Calculated properties

[GGA-PBEsol] intergranular diffusion of Pt along the Σ5 (310)[001] symmetrical tilt boundary in fcc Rh (remark: the same calculation in r2SCAN missed its lab check; may depend on the cell's width): migration energy of the Pt interstitial or interstitialcy along [001] = 0.53 eV